Simulation summary

Q: What does ωB97X-D3(BJ) give for the transition state of the gas-phase protolysis BH(CH3)2 + H2 → BH2CH3 + CH4 (singlet path)?
A: The B-C distance (breaking bond) is 1.77 Å, the B-C Mayer bond order (breaking bond) is 0.71, the H-H distance (breaking bond) is 1.09 Å, the H-H Mayer bond order (breaking bond) is 0.36, the B-H distance (forming bond) is 1.29 Å and the B-H Mayer bond order (forming bond) is 0.55.